* orthorhombic Ir₄Co₂Ru₃ in Immm: HSE06 (remark: doubtful: it includes the strain energy of another functional's geometry) excess enthalpy over a mechanical mixture of I4/mmm Ir₄Co₅ and I4/mmm Ir₄Ru₅ 211.9 meV per atom
* Ir4Co3Ru2 in Imm2: vdW-DF2 (remark: doubtful: it includes the strain energy of another functional's geometry) excess enthalpy over a mechanical mixture of I4/mmm Ir₄Co₅ and I4/mmm Ir₄Ru₅ 45.45 meV per atom